{"compound": "indium zinc oxide (amorphous, 2 In per 1 Zn)", "system": "interstitial H (charge 0; as H on metal; nearest metals Zn at 1.7 Å, In at 2.3 Å, Zn at 2.4 Å, Zn at 2.6 Å and In at 3.2 Å)", "method": "HSE06", "remark": "not checked against measurements; a learned potential made the glass; the structure isn't a minimum in HSE06", "energy relative to the mean of the two neighbouring charge states (positive if this form is never stable, counting only the hydride at -1) [eV]": 2.25}
{"compound": "amorphous multicomponent oxide with In, Ga and Zn cations in a mole ratio of 10:1:1", "system": "O vacancy holding one H (charge 0; as H on metal; the missing O was bonded to 2 In and 1 Ga; nearest metals In at 2.1 Å, Ga at 2.2 Å, In at 2.4 Å, Zn at 3.8 Å and In at 3.9 Å)", "method": "HSE06", "remark": "not checked against measurements; a learned potential made the glass; it may ionize in a larger cell", "energy relative to the mean of the two neighbouring charge states (positive if this form is never stable) [eV]": 1.29}
{"compound": "indium zinc oxide (amorphous, 1 In per 2 Zn)", "system": "interstitial H (charge 0; as H on metal; nearest metals Zn at 1.8 Å, Zn at 1.8 Å, Zn at 1.9 Å, Zn at 2.8 Å and In at 3.2 Å)", "method": "HSE06", "remark": "not checked against measurements; a learned potential made the glass", "energy relative to the mean of the two neighbouring charge states (positive if this form is never stable, counting only the hydride at -1) [eV]": 1.82}
{"compound": "amorphous multicomponent oxide with In, Ga and Zn cations in a mole ratio of 1:4:1", "system": "interstitial H (charge 0; as H on metal; nearest metals Zn at 1.7 Å, Zn at 1.8 Å, Ga at 2.9 Å, Ga at 3.0 Å and In at 3.1 Å)", "method": "HSE06", "remark": "not checked against measurements; a learned potential made the glass; the structure isn't a minimum in HSE06", "energy relative to the mean of the two neighbouring charge states (positive if this form is never stable, counting only the hydride at -1) [eV]": 2.08}
{"compound": "amorphous multicomponent oxide with In, Ga and Zn cations in a mole ratio of 2:1:3", "system": "O vacancy with one H 3.0 Å away (charge 0; as H on metal; the missing O was bonded to 2 In and 2 Zn; the metals nearest to the vacant site are In at 1.8 Å, Zn at 2.1 Å, Zn at 2.1 Å, Zn at 2.5 Å and Zn at 3.4 Å)", "method": "HSE06", "remark": "not checked against measurements; a learned potential made the glass; the structure isn't a minimum in HSE06; a separate and much higher structure than the next lower charge's", "energy relative to the mean of the two neighbouring charge states (positive if this form is never stable) [eV]": 2.77}
{"compound": "amorphous multicomponent oxide with In, Ga and Zn cations in a mole ratio of 1:1:2", "system": "interstitial H (charge 0; as H on metal; nearest metals Zn at 1.7 Å, In at 1.8 Å, Zn at 2.7 Å, Ga at 3.3 Å and In at 3.4 Å)", "method": "HSE06", "remark": "not checked against measurements; a learned potential made the glass; the structure isn't a minimum in HSE06", "energy relative to the mean of the two neighbouring charge states (positive if this form is never stable, counting only the hydride at -1) [eV]": 2.35}